Computed values

Crystal & Symmetry & System & Theory & Remark & Result \\
\hline
MnSb2Se5 & R-3m & - & r2SCAN+rVV10 & - & total magnetic moment per atom 0.38 μ_B/atom \\
ytterbium orthoborate (YbBO3) & #167 & - & HSE & - & computed electronic band gap 4.53 eV \\
Mn3Co4Ge & P4/mmm & (111) surface & r²SCAN & - & workfunction 4.02 eV \\
wurtzite magnesium selenide & #186 & - & diffusion Monte Carlo on cohesion (with LDA's fixed nodes, against r2SCAN+rVV10) & - & DMC correction to the cohesive energy -0.13 eV/atom \\
Cr2Ru3Al & #164 & (21-32) facet & GGA-PBEsol & - & surface energy γ 2.86 J m-2 \\
NaFePd2 & #123 & - & r²SCAN & - & formation energy per atom 0.03 eV/atom \\
FrRb2NaRu2O8 & #164 & - & HSE & - & computed minimum direct band gap 2.62 eV \\
CaMg4Te5 & #82 & - & r2SCAN+rVV10 & - & formation energy per atom -1.13 eV/atom \\
Mn12As3PTe6 & #8 & (001) facet & r2SCAN+rVV10 & may be polar & surface energy γ 0.59 J m-2 \\
Zr3CO4 & P42/mmc & - & r2SCAN+rVV10 & - & formation energy per atom -2.79 eV/atom \\
Li4Cu5AuAs2Cl2 & #139 & - & r²SCAN & - & density 5.79 g cm⁻³; cohesive energy of the solid 3.43 eV/atom; DOS at EF 0.278 per eV per atom \\
BiCu3SnS4 & #143 & - & r2SCAN+rVV10 & - & formation energy per atom -0.35 eV/atom \\
RbH2SeI & #51 & - & r2SCAN+rVV10 & - & total magnetic moment per atom 0.00 μ_B/atom \\
NiFeO(PO4) & #62 & - & r2SCAN+U & - & total magnetic moment per atom 0.00 μ_B/atom \\
Gd2UO6 & #71 & - & r²SCAN & - & cell volume per atom 12.9 Å3/atom \\
CaGa2As2 & #166 & - & G₀W₀@HSE06 with spin-orbit coupling & - & signed inversion gap at the G0W0 level (negative when bands are inverted) 0.82 eV; G₀W₀ margin of the topological class 0.82 eV; lasting inversion energy from one-shot GW 0.82 eV \\
Ba2CoN & #140 & - & GGA-PBEsol & - & cell volume per atom 26.6 Å3/atom \\
Sr2MoOS3 & #123 & - & r²SCAN & - & density 4.33 g cm⁻³; ΔE vs. competing phases 291 meV atom⁻¹; cohesive energy of the solid 4.79 eV/atom; DOS at EF 0.28 per eV per atom \\
BaSb2Te4 & Fdd2 & no spin & HSEsol & - & computed electronic band gap 1.27 eV \\
arsenic monofluoride (AsF) & #4 & - & r2SCAN+rVV10 & - & density 3.88 g cm⁻³; ΔE vs. competing phases 177 meV atom⁻¹; cohesive energy of the solid 3.33 eV/atom \\
Mn2IrAl & #119 & - & r²SCAN & - & cell volume per atom 13.8 Å3/atom \\
SrLa2ZnO5 & #33 & - & r²SCAN & - & cell volume per atom 15.2 Å3/atom \\
Sr3Zr2O7 & #139 & - & r²SCAN & - & computed electronic band gap 3.79 eV \\
MnFe2CoPt4 & #123 & - & GGA-PBEsol & - & μ₀H_a (PBEsol) -5.40 T; magnetic hardness parameter κ (PBEsol) 0.00; upper limit of (BH)_max from PBEsol 0 kJ/m³; PBEsol-calculated μ_0M_s 0.55 T \\
V3Tc2O10 & #136 & - & r2SCAN+U & - & computed minimum direct band gap 0.33 eV \\
MnZrO3 & #161 & start: HSE06 & G₀W₀@HSE06 & - & G0W0 quasiparticle band gap with an HSE06 starting point 5.37 eV; smallest direct QP gap between same-spin bands from one-shot GW on HSE06 5.39 eV; CBM exchange splitting (G0W0, HSE06 starting point) 0.00 eV; valence band edge spin splitting (HSE06+G0W0) 0.00 eV \\
LaAuRuO4 & #26 & - & r²SCAN & - & formation energy per atom -1.91 eV/atom \\
diiron nickel tetraoxide (NiFe2O4) & #28 & - & r2SCAN+U & - & computed electronic band gap 1.79 eV \\
GeRu2O7 & #62 & - & r2SCAN+rVV10 & - & cell volume per atom 11.0 Å3/atom \\
DyFe2Co3 & P63mc & - & r²SCAN & - & density 9.01 g cm⁻³; ΔE vs. competing phases 155 meV atom⁻¹; DOS at EF 0.79 per eV per atom \\
Ni2SiO5 & #6 & - & r2SCAN+U & - & computed minimum direct band gap 0.44 eV \\
HgGeMoBr6 & #2 & - & r2SCAN+rVV10 & - & density 4.83 g cm⁻³; ΔE vs. competing phases 23 meV atom⁻¹; cohesive energy of the solid 2.82 eV/atom \\